At the DFT-r2SCAN level, Mg3Hf2TiIr3Ga3 [Imm2] (+3.6% biaxial strain in the (001) plane, other dimensions held) shows an energy relative to the unstrained cell of 38.03 meV/atom and a mean in-plane stress, positive in tension of 9.847 GPa.
At the PET-OMat-S (machine-learned potential) level, tetragonal copper zinc tin sulphide [#121] (+2.25% [100] uniaxial strain) shows an energy relative to the unstrained cell of 1.600 meV/atom and a uniaxial stress, positive in tension of 1.135 GPa.